Rh6MnV in P4/mmm
functional: r²SCAN+SOC
magnetic anisotropy energy density: 0.063 MJ/m³
E_MCA: 0.043 meV per magnetic atom

TaCrCa2O6 in P21/c
functional: r²SCAN+SOC
magnetic anisotropy energy density: 0.0073 MJ/m³
E_MCA: 0.0052 meV per magnetic atom